Simulation summary

| crystal | symmetry | system | theory | remark | result |
|---|---|---|---|---|---|
| HfCu$_{4}$Al$_{8}$ | I4/mmm | - | r²SCAN | - | states at Fermi level with spin-orbit coupling 0.27 per eV per atom; cohesive energy with spin-orbit coupling 4.12 eV/atom |
| VSb3(PO4)6 | R3 | - | r²SCAN+U | - | electron density of states mass 0.70 m_e; effective density of conduction states at 300 K 1.5e+19 per cm³; distance to the next conduction band of its spin 0.11 eV; distance to the conduction bottom of the other spin 0.01 eV; hole density of states mass 20 m_e; effective density of valence states at 300 K 2.3e+21 per cm³ |
| CaFe2Br8 | C2/m | - | r²SCAN+U+rVV10 | - | distance to the next valence band of its spin 0.00 eV |
| Ti$_{2}$PdP$_{2}$ | P6$_{3}$/mmc | - | r²SCAN | - | colour CIELAB (L*) 75; colour CIELAB (a*) 3; colour CIELAB (b*) 1; colour CIELAB (C*) 3 |
| BaAgAu2Sn | I-4m2 | - | r²SCAN | - | states at the Fermi level 0.42 per eV per atom |
| Sr$_{2}$Zn$_{3}$AlGe$_{4}$ | P$\bar{4}$m2 | - | r²SCAN | metallic, and in good metals electrons carry most of the heat | bulk over shear modulus 1.80; longitudinal sound speed 4.48 km/s; transverse sound speed 2.53 km/s; mean sound speed 2.82 km/s; Debye temperature 306 K; minimum lattice thermal conductivity 0.71 W/(m K) |
| FeRh$_{5}$Zn$_{2}$B$_{2}$ | P4/mbm | - | r²SCAN | - | mean Bader charge (Fe) 0.62 e; mean Bader charge (Rh) -0.43 e; mean Bader charge (Zn) 0.66 e; mean Bader charge (B) 0.10 e |
| CrNi2Rh | P4/mmm | - | r²SCAN | - | states at the Fermi level per eV per atom of its element (Cr 3d) 1.06; states at the Fermi level per eV per atom of its element (Ni 3d) 1.33; states at the Fermi level per eV per atom of its element (Rh 4d) 0.87 |
| KCeTiO4 | P4/nmm | - | r²SCAN+U | - | magnetisation 0.12 T |
| Cu$_{2}$GaS$_{3}$ | Cc | - | r²SCAN | - | nearest neighbours (Cu–S) 2.25 Å; nearest neighbours (Ga–S) 2.27 Å |
| CrPd6Sn | P4/mmm | - | r²SCAN | - | plasma frequency 3.01 eV; rms Fermi velocity 2.39 ×10⁵ m/s; resistivity times mean free path 15.3 ×10⁻¹⁶ Ω m²; lowest plasma frequency 2.90 eV; highest plasma frequency 3.24 eV; resistivity times mean free path along best axis 13.9 ×10⁻¹⁶ Ω m² |
| Cs$_{2}$MoO$_{2}$S$_{2}$ | P2$_{1}$/c | - | r²SCAN+rVV10 | - | distance to the next valence band 0.00 eV |
| Nb$_{3}$Fe$_{2}$ | P4/mmm | - | r²SCAN | - | resistivity times mean free path along worst axis 18.5 ×10⁻¹⁶ Ω m²; spin polarisation of current -4 % |
| Ag2GaAl | Pmm2 | - | r²SCAN | - | width of hyperbolic range 0.00 eV; mean interband ε2 from 800 to 2500 nm 56 |
| Sn$_{3}$AsTeSe | P2$_{1}$/m | 119Sn Mössbauer effect | r²SCAN+rVV10 | - | mean isomer shift against CaSnO3 or SnO2 3.22 mm/s |
| La$_{4}$Ge$_{2}$As | I$\bar{4}$2d | - | r²SCAN | - | shear modulus 28.7 GPa; Young's modulus 73.5 GPa; Poisson ratio 0.28; density 6.33 g/cm³; hydrostatic bulk modulus 56.0 GPa; universal anisotropy index 0.12 |